r²SCAN+SOC run on (100)-oriented Ba2Au2Sn surface (Immm), 9.5 Å film finished: work function = 2.73 eV
optB88-vdW run on (100)-oriented Pt2CuAl surface (I4/mmm), 6.0 Å film finished: work function = 5.21 eV